gallium(III) arsenide (GaAs) (No. 216), ordered alloy with Mn substituting for 1 of 8 Ga atoms, Ga7MnAs8 (F-43m), uncharged cell, stretched in the [111] direction with all other strains free to relax by DFT (r2SCAN) -> Ga-As bond length (most elongated bond of this type) under a tensile strain of 12.5% 2.721 Å, Ga-As bond length (most elongated bond of this type) under a tensile strain of 15% 2.815 Å, Ga-As bond length (most elongated bond of this type) under a tensile strain of 16.6% 2.895 Å, Ga-As bond length (most elongated bond of this type) under a tensile strain of 17.5% 2.940 Å, Ga-As bond length (most elongated bond of this type) under a tensile strain of 18.8% 3.017 Å, Ga-As bond length (most elongated bond of this type) under a tensile strain of 20% 3.508 Å